AlInSe3 (C2/m)
functional: DFT-PBEsol
volume: 24.0 Å³ per atom